We ran r2SCAN+rVV10 on a free-standing (-111) film of 3 cation layers cut from monoclinic (P21/c) HfO2 (bare) (remark: the same calculation in HSE06 missed its lab check; the k-mesh can miss a band edge) and found that its ionisation energy I from bulk Ev (mean of top and bottom faces) is 7.27 eV.

We ran RPBE ΔSCF on r2SCAN+rVV10 geometries on a C atom (bonded to 3 H and O) of intact adsorbed SiMe3(OMe) on pristine Cu(111) (adsorbed at an areal density of 1.14/nm²) (remark: not checked against measurements) and found that its core-level C 1s binding-energy shift (relative to C bonded to 3 H and O in gaseous SiMe3(OMe), after adding the adsorbate-free surface's work function) is -1.28 eV.

We ran transition-state theory on optB88-vdW//r2SCAN+rVV10 on the reaction Hf(NEtMe)4 → C12H31HfN4* + H* (by C-H scission; Hf(NEtMe)4 = tetrakis(ethylmethylamido)hafnium) at a full inhibitor layer of butylphosphonic acid (bound by BuPO3H2 → PC4H10O3* + ½ H2; 5.4 per nm²) on bare W(110) (1.48 nm² cell, gas at 10 Pa) (remark: not checked against measurements; from a constrained structure, not a true saddle; with estimated vibrations) and found that its log10 of the first-order rate constant for reaction of the adsorbed species, in s⁻¹, at 250 °C is -67.9.

When Ge-doped InAs (F-43m, 5.6×10²⁰ cm⁻³, 3.12% of In sites substituted) (neutral dopants in a periodic supercell, undoped r2SCAN+rVV10 lattice parameters) is calculated with r2SCAN meta-GGA (remark: not checked against measurements), the shift of the Fermi level relative to the conduction band edge due to spin-orbit coupling (rigid-band undoped host, same electron count) is -0.003 eV.

We ran PBEsol ΔSCF on r2SCAN+rVV10 geometries on a C atom (bonded to H and 2 C, and to Ir of the surface; C-C 1.48 to 1.52 Å, C-surface Ir 2.12 Å; one of 3 alike) of intact adsorbed CpH on pristine Ir(111) (adsorbed at an areal density of 0.98/nm²) (remark: its lab check passed, but had no case like this) and found that its C 1s core-level binding energy (CLBE, Fermi-level reference, aligned to one measured peak) is 283.78 eV.

When water-induced Si–H bond rupture in Si(GeH3)F2–H, a cluster model for SiGe, in aqueous solution (extra explicit H2O: 3, medium: pure water, mechanism: associative) is calculated with LC-ωPBE-D3(BJ)/SMD//B3LYP-D4 (remark: this method missed its lab check), the Δ‡G at 25 °C (greatest increase from the reactants or any preceding local minimum) is 66.9 kJ mol⁻¹ and the log10 of the Eyring rate constant per bond (s⁻¹) in pure water at 25 °C is 1.1.

When AlN (wurtzite), Mg content 8.33% and Zr content 8.33% of cation sites (unstressed, one Al40Mg4Zr4N48 SQS, +P to −P along the lowest unconstrained path located, 48 f.u. switched) is calculated with r2SCAN meta-GGA (remark: not checked against measurements), the transition-state energy for polarization switching, relative to the initial polar state is 78.2 meV per formula unit.

We ran PBEsol ΔSCF on r2SCAN+rVV10 geometries on a C atom (bonded to 3 H and Al; one of 2 alike) of intact adsorbed AlHMe2 on α-cristobalite SiO2(101) surface with 4.9 single silanol groups per nm² (adsorbed at an areal density of 0.61/nm²) (remark: its lab check passed, but had no case like this) and found that its C 1s core ionization energy (relative to the vacuum level of the surface with no adsorbate, calibrated using one experimental peak) is 288.70 eV.

When a single H substituting for one O in amorphous Ga–Zn oxide of composition Ga:Zn = 1:5 is calculated with r2SCAN meta-GGA (remark: a learned potential made the glass; not checked against measurements), the standard deviation over vacancy sites of the energy change per H on trapping H from H2 gas, charge 0 for the empty and +1 for the filled vacancy, Fermi level at the conduction band minimum (CBM) is 0.27 eV and the standard deviation over vacancy sites of the energy change per H on trapping H from H2 gas, charge +2 for the empty and +1 for the filled vacancy, Fermi level at the conduction band minimum (CBM) is 0.49 eV.

We ran DFT-LDA on Y-doped wurtzite Al0.75Sc0.25N with Y on 8.33% of cation sites ((0001) layer biaxially strained by +1%, one quasi-random Al32Sc12Y4N48 structure, one polar domain) (remark: not checked against measurements) and found that its piezoelectric constant e33 is 2.96 C m⁻², its piezoelectric constant e31 is -0.80 C m⁻², its piezoelectric constant e15 is -0.26 C m⁻² and its clamped-film piezoelectric coefficient e31,f is -2.90 C m⁻².

When reacted H2O2 (split into 2 × OH (on Si)) on clean Si(100)-p(2×2) with buckled dimers (adsorbed at an areal density of 0.85/nm²) is calculated with r2SCAN on r2SCAN+rVV10 geometries (remark: other products may be lower), the adsorption-induced vacuum level shift ΔE_vac (relative to the surface without adsorbate) is -0.21 eV.

We ran r2SCAN-D4//ωB97X-D3(BJ) on the gas-phase DEA channel BCl3(py) + e⁻ → Cl⁻ + BCl2(py) (py: pyridine) (remark: not checked against measurements) and found that its thermochemical threshold Eth(0 K) is -0.05 eV.

We ran PBEsol (partly with r2SCAN force constants) + T-matrix and Boltzmann transport on As(N) in α-GaN (charge state +1, 1 unpaired electron, free-carrier scattering neglected, defect concentration 1×10²⁰ cm⁻³, directionally averaged) (remark: the same calculation in r2SCAN missed its lab check on dopants that give free carriers; the defect's scattering is probably a little low; leaves out scattering by the defect's spin or reorientation; rough, as its electronic state depends on the k-points; sensitive to a small gap between the defect's levels) and found that its lattice thermal conductivity (LTC) at T = 200 K is 123 W m-1 K-1, its lattice thermal conductivity (LTC) at T = 400 K is 72.3 W m-1 K-1 and its lattice thermal conductivity (LTC) at T = 600 K is 53.5 W m-1 K-1.

When an O atom (bonded to 3 In and 1 Ga; 2.84 Å from the defect) at an O vacancy (charge +2; the missing O was bonded to 1 In, 1 Ga and 1 Zn; nearest metals Ga at 2.2 Å, In at 2.3 Å, Zn at 2.3 Å, Zn at 2.7 Å and Zn at 3.2 Å) in a-InGaZnO4 cooled at a rate of 3 × 10¹² K/s is calculated with r2SCAN meta-GGA (remark: such values missed their lab check; a learned potential made the glass), the ¹⁷O quadrupolar coupling constant C_Q is -2.46 MHz and the electric-field-gradient (EFG) asymmetry η is 0.28.

When diffusion of the Al self-interstitial along the Σ11 (113)[1-10] symmetric tilt grain boundary in L12 Al3Sc is calculated with RPBE (remark: not checked against measurements), the segregation energy relative to the same defect in bulk Al3Sc (negative = favourable) is -1.47 eV.

When the reaction La* + F* + HI(g) → LaI* + HF(g) at a top La atom (originally bonded to 9 F) on LaF3(0001) surface (periodic surface cell, 1.33 nm² in area) is calculated with r2SCAN+rVV10 (remark: not checked against measurements), the reaction energy for uptake of the ligand is -0.15 eV.

When an In atom (neighbours O at 2.10, 2.16, 2.17, 2.20 and 2.21 Å; nearest metal Zn at 3.05 Å; 2.19 Å from the defect) at an O vacancy (charge +1; the missing O was bonded to 3 In; nearest metals In at 2.2 Å, In at 2.2 Å, In at 2.4 Å, Zn at 3.2 Å and Zn at 3.4 Å) in amorphous oxide of In and Zn in the atomic ratio 1:1 is calculated with r2SCAN meta-GGA (remark: a learned potential made the glass; it may ionize in a larger cell; this form is never the stable one in HSE06), the s-channel spin population in the atom's projector augmented-wave sphere is 0.032 electrons, the p contribution to the atom's net spin in its projector augmented-wave (PAW) sphere is 0.024 electrons and the d spin density integrated over the atom's PAW sphere is 0.006 electrons.

We ran DD-RSH-CAM on Pt(Y) in C-type Y2O3 (24d Wyckoff site with 6 oxygen neighbors, average site–O distance 2.28 Å) (remark: a further charge may be stable) and found that its minimum stable charge state is -3 e.

We ran r2SCAN+SOC on Ga5CoY (P4/mmm) (crystal structure from r2SCAN) and found that its ρ₀λ product along a (constant mean free path approximation) is 14.0 ×10⁻¹⁶ Ω m², its product of bulk resistivity and electron mean free path for current along c, with constant mean free path is 27.7 ×10⁻¹⁶ Ω m² and its ρ·λ (constant-MFP model, with ρ taken as 3/Tr σ) is 16.8 ×10⁻¹⁶ Ω m².

We ran HSE06 hybrid DFT on Si on Al's site in α-Al2O3 (R-3c) (remark: this method missed its lab check) and found that its maximum stable charge state, q_max is 1 e and its minimum stable charge state is -1 e.

We ran DFT (PBEsol) on Rh_4 supported on single-layer h-BN (non-reacted adsorption configuration) (remark: the same calculation in r2SCAN+rVV10 missed its lab check) and found that its energy of the heaped or upright form less the flat-lying form is -1.38 eV.

When an adsorbed O adatom on a free-standing single puckered layer of SnSe is calculated with HSE06 hybrid DFT (remark: the same atoms are lower as another defect; such sites, shapes and spins missed their lab check), the z(O) − z(outer atomic plane), charge state q = 0 is 0.88 Å, the atomic charge of O by Bader partitioning, total charge 0 is -1.26 e, the total spin magnetisation (q = -1) is 1 μ_B, the nearest-neighbor O–Sn distance in charge state -1 is 1.95 Å, the z(O) − z(outer atomic plane), charge state q = -1 is 0.99 Å and the atomic charge of O by Bader partitioning, total charge -1 is -1.27 e.

When Ru(0001)-supported Ta2 cluster (most stable structure located, not reacted with the substrate) is calculated with DFT (PBEsol) (remark: the same calculation in r2SCAN+rVV10 missed its lab check), the average adatom–adatom binding energy per atom of the cluster, isolated-adatom reference (positive = attractive) is -0.09 eV, the E_detach (one atom to an isolated adatom) is -0.19 eV, the E/atom above the bulk metal is 0.40 eV and the cohesive energy per atom of the adsorbed cluster, including its bonding to the surface, vs. free atoms (positive = bound) is 8.53 eV.

When Al(N) in 2H-AlN (charge +2, atom: Al with 2 N at 2.08 to 2.18 Å and 4 Al at 2.25 to 2.69 Å, part of the defect) is calculated with r2SCAN meta-GGA (remark: leaves out electrons in basins with no nucleus), the Al Bader charge q (ground state) is 0.38 e and the Δq_Bader(Al) relative to the pristine bulk is -2.02 e.

When Ca-Ge co-doped h-BN-like GaN (8.33% Ca, 8.33% Ge of cation sites), constrained to be planar (relaxed lattice parameters and positions (zero stress), one Ga40Ca4Ge4N48 SQS, no configurational averaging) is calculated with DFT-LDA (remark: not checked against measurements), the lattice constant a is 3.348 Å and the unit-cell parameter c is 4.576 Å.

When an In atom (bonded to 6 O; 2.70 Å from the defect) at interstitial H (charge +1; as a hydroxyl; nearest metals Zn at 2.4 Å, Zn at 2.6 Å, In at 2.7 Å, In at 2.7 Å and In at 2.8 Å) in amorphous InGaZnO_x (In/Ga/Zn molar ratio 2/2/1) is calculated with r2SCAN meta-GGA (remark: such values missed their lab check, which had only other elements; a learned potential made the glass), the ¹¹⁵In NMR quadrupolar coupling parameter C_Q is -151 MHz and the electric-field-gradient (EFG) asymmetry η is 0.52.

We ran HSE06 ΔSCF on r2SCAN+rVV10 geometries on a surface N atom (bonded to N and 2 Si; 0.9 Å below the adsorbate-free surface's top heavy atom) beside adsorbed atomic O on pristine (0001) facet of β-phase Si3N4 (adsorbed at an areal density of 0.67/nm²) (remark: its lab check passed, but had no case like this; the surface is metastable, as it has a lower form; a bond of the surface opens) and found that its N 1s core ionization energy (relative to the vacuum level of the surface with no adsorbate, calibrated using one experimental peak) is 404.05 eV and its N 1s BE shift from the substrate signal is 1.39 eV.

We ran PBEsol ΔSCF on r2SCAN+rVV10 geometries on a surface Mo atom (bonded to 10 Mo, and to Cl and Al of the adsorbate; 0.1 Å above the adsorbate-free surface's top heavy atom; one of 2 alike) beside reacted AlCl3 (split into AlCl (on Mo) and 2 × Cl (on Mo)) on bare Mo(110) (coverage 0.89 per nm²) (remark: its lab check passed, but had no case like this; other products may be lower) and found that its Mo 3d5/2 core-level binding energy (CLBE, Fermi-level reference, aligned to one measured peak) is 227.68 eV and its Mo 3d5/2 BE shift from the substrate signal is -0.22 eV.

When an extra Zn atom in amorphous Ta4N5 (relaxed from the largest voids, mean over sites) is calculated with RPBE on r2SCAN geometries (remark: the same calculation in r2SCAN missed its lab check; a learned potential made the glass; the glass settled further at some sites; single hops understate the barrier to diffusion), the lowest single-hop migration barrier is 0.98 eV and the formation energy of the saddle-point configuration of the lowest-barrier hop, with μ_Zn = E(bulk Zn) is 2.28 eV.

We ran ωB97X-D3(BJ) on the gas-phase reaction Si(CH3)3(OCH3) + HOSiH2OSiH2OH → Si(CH3)3(OSiH2OSiH2OH) + CH3OH (second reactant: a molecular model of a pair of neighbouring silanols; surface modeled: silica) and found that its r(Si–O) of the reacting bond in the first reactant is 1.66 Å, its MBO(Si–O) for the reacting bond in the first reactant is 1.12, its Hirshfeld partial charge on the Si atom of the first reactant is 0.43 e, its H-O distance (shorter reacting bond in the second reactant) is 0.96 Å, its H-O Mayer bond order (shorter reacting bond in the second reactant) is 0.94 and its H-O distance (longer reacting bond in the second reactant) is 0.97 Å.

We ran r2SCAN+rVV10 on the reaction Si-N + HF → Si-F + H-N of one molecule with one Si-N bond in Hf2Si2O5N2 in non-crystalline form (one 1.69 Å Si-N bond singled out for a low TS, attacked Si center bearing 3 O and 1 N, outgoing N attached to 1 Si and 3 Hf with its other bonds 95°, 97° and 138° from the one that breaks) (remark: this method missed its lab check on reaction energies; a learned potential made the glass; other bonds change too; the search is unsure in glasses with a metal; the molecule falls apart with no barrier; the attacked bond doesn't fully break) and found that its net reaction energy E_rxn (reference: molecule in vacuum and empty glass matrix, negative values favorable) is -1.10 eV.

When wurtzite AlN with Hf on 2.08% of the cation sites and C on 2.08% of the anion sites (stress-free, one quasi-random Al47HfCN47 cell, single domain) is calculated with DFT (PBEsol) (remark: the same calculation in r2SCAN+rVV10 missed its lab check), the d33 piezoelectric coefficient is 7.2 pm/V, the d31 piezoelectric coefficient is -2.9 pm/V, the d15 piezoelectric coefficient is -2.9 pm/V and the d33,f with in-plane substrate clamping, along c is 5.40 pm/V.